DFT (PBE) predicts that B3Al5N8 (Cm) has a hole conductivity effective mass (directional harmonic mean) of 0.885 m_e.

WC predicts that InP has a hole conductivity effective mass (directional harmonic mean) of 0.106 m_e. Experimentally, it has a hole mass of 0.4 m_e (298 K).